Simulation summary

compound; system; theory; remark; kinetic energy of the target slab 57.6 fs into the simulation [eV]; kinetic energy of the target slab 97.9 fs into the simulation [eV]; kinetic energy of the target slab 139.5 fs into the simulation [eV]; kinetic energy of the target slab 179.7 fs into the simulation [eV]; kinetic energy of the target slab 263.7 fs into the simulation [eV]; kinetic energy of the target slab 305.7 fs into the simulation [eV]
reconstructed variant of F-bearing amorphous SiO₂; one impact of a neutral 25 eV Kr atom, incident along the normal, aimed at a point 0.1 Å from the highest Si atom, on a line that passes 0.89 Å from F 0.8 Å above the top and 0.10 Å from Si 0.4 Å below the top, slab at 0 K, depths below the host's highest atom, negative above it; r2SCAN molecular dynamics; "the total energy wasn't well conserved; one trajectory, not a mean; a learned potential made the glass"; 10.33; 10.20; 8.52; 8.02; 7.57; 6.49